DFT results

We ran rVV10 on a nanosheet of monoclinic ordered SnSe1.25S0.75 (Cm) (2 monolayers) and found that its calculated energy band gap is 0.72 eV. When orthorhombic hafnium trialuminide (HfAl3) (Fmmm) is calculated with PBEsol (remark: doubtful: it relaxed to a cell whose proportions differ from the given one's by over 8%), the calculated energy band gap is 0.00 eV. In the lab, HfAl3 (I4/mmm) shows a band gap of 0 eV (metallic, no gap). When a (100)-oriented surface of tetragonal CdZn2S3 (I-4m2) (film thickness 3.9 Å) is calculated with PBE, the calculated energy band gap is 2.37 eV. We ran PBE on a sheet of WMoSe3S and found that its calculated energy band gap is 1.55 eV. When Al2InB3Sb6 (Cm) is calculated with HSE06, the calculated energy band gap is 0.00 eV. When a (100)-oriented surface of orthorhombic rubidium trisulfide (Rb2S3) (Cmc2_1) (film thickness 3.7 Å) is calculated with HSE06@PBE, the calculated energy band gap is 2.65 eV. We ran HSE06@PBE on a (010)-oriented surface of orthorhombic Cd2ZnS2Se (Imm2) (film thickness 18.2 Å) and found that its calculated energy band gap is 2.25 eV. We ran r2SCAN on a (100)-oriented surface of t-zirconium dioxide (film thickness 14.3 Å) (remark: doubtful: the cells may differ in a second way, such as a distortion that only some of them made, so their differences needn't come from the stated change) and found that its calculated energy band gap is 4.03 eV. Experimentally, bulk ZrO2 (tetragonal, P42/nmc) has a band gap of 5.8 eV. We ran PBE+D3(BJ) on a (10-10)-oriented surface of w-aluminum nitride (film thickness 8.1 Å) and found that its calculated energy band gap is 2.58 eV. Measurements on bulk AlN (2H, P63mc) find a band gap of 6.2 eV (direct). We ran PBEsol on zinc-blende SiGe (F-43m) and found that its calculated energy band gap is 0.53 eV. As measured, Si0.5Ge0.5 (alloy, amorphous) has an optical gap of 1.43 eV (film, hydrogenated a-Si,Ge:H, about 50 at.% Ge, magnetron sputtered, Tauc plot). We ran WC on Ti2TaNbC4 (Cm) and found that its calculated energy band gap is 0.00 eV. We ran PBE on a (010)-oriented surface of monoclinic AuCu3Sn4 (C2/m) (film thickness 4.3 Å) and found that its calculated energy band gap is 0.00 eV. We ran LDA on a sheet of C (Fmmm) (1 layer) and found that its calculated energy band gap is 0.00 eV. Experiment gives C (graphene) a band gap of 0.5 eV (monolayer, film, epitaxial layer periodically bonded to SiC substrate, grown at 1360 C; not free-standing graphene, angle-resolved photoemission). When a (001)-oriented surface of tetragonal Nb2VCN2 (I4/mmm) (film thickness 6.7 Å) is calculated with r2SCAN, the calculated energy band gap is 0.00 eV. We ran HSE06@PBE on a nanosheet of Bi3SbTe6 and found that its calculated energy band gap is 1.27 eV. We ran PBE on a (11-20)-oriented surface of rhombohedral ordered Mg0.75Zn0.25O (R-3m) (film thickness 4.5 Å) and found that its calculated energy band gap is 0.59 eV.